DFT results

Se in P3121, -1.2% isotropic strain within the (0001) plane by PBE+D3(BJ) -> lattice constant a 3.994 Å, lattice constant c 5.169 Å, density 5.510 g/cm³, mean distance to the nearest neighbour 2.451 Å, shortest distance from Se to its first shell of neighbours 2.451 Å, longest distance from Se to its first shell of neighbours 2.451 Å [observed: unstrained Se (A8 (stable form), P3121): density = 4.808 g/cm³ (298 K); unstrained Se (trigonal (A8), P3121): a = 4.364, c = 4.959 Å]